Calculated properties

| formula | symmetry | method | CBM effective mass [m_0] |
|---|---|---|---|
| C16Cl8N2 | P-1, No. 2 | r2SCAN+D3(BJ) | 3.72 |